Computed values

gaseous Zr(NMe2)2, name: bis(dimethylamido)zirconium by ωB97M-V//ωB97X-D3(BJ) (remark: a ground state's spin is unsure; spin-contaminated) → fraction of the vertically ionized orbital outside the occupied free-atom shells 5 %
gaseous Zr(SiMe3)(OMe)3, name: trimethoxo(trimethylsilyl)zirconium by ωB97M-V//ωB97X-D3(BJ) → fraction of the vertically ionized orbital outside the occupied free-atom shells 4 %, r.m.s. radius of the orbital that loses an electron on vertical ionisation 1.9 angstrom